Simulation summary

At the PBEsol on HSE06 geometries level, the Sn-C pair (Sn_Hf–C_O) in m-HfO2 (charge +1, spin 1/2, on the O site with 3 Hf at a mean 2.08 Å, about C1 symmetry, nucleus: O with 1 C at 1.41 Å and 2 Hf at 2.13 to 2.22 Å, 1.41 Å from the atom with the most spin) (remark: this charge is never the stable one; the sign means little, as η is near 1) shows a ¹⁷O quadrupolar coupling constant C_Q of -7.36 MHz.
At the ωB97M-V/SMD//B3LYP-D4 level, the Si-Ge bond-breaking step in wet etching of SiGe (modeled by the Si(GeH3)(OH)2-GeH3 cluster) by liquid water (associative reaction in pure water with 2 more waters included explicitly) (remark: this method missed its lab check) shows a free energy of the pre-reaction complex with respect to the isolated reactants at 25 °C of 10.0 kJ mol⁻¹, a Gibbs free energy change at 25 °C from the separated reactants to transition state 1 (Si-O bond-forming step) of 54.9 kJ mol⁻¹, a G(first intermediate, adduct) − G(separated reactants) at 25 °C of 52.7 kJ mol⁻¹, a relative free energy of TS2 at 25 °C (Si-Ge cleavage, separated reactants taken as zero) of 72.4 kJ mol⁻¹, a ΔG(separated reactants → Int2) at 25 °C, with the bond cleaved and a new substituent on the central atom of 71.2 kJ mol⁻¹ and a free energy of the H-transfer transition state TS3 relative to the isolated reactants at 25 °C of 79.5 kJ mol⁻¹.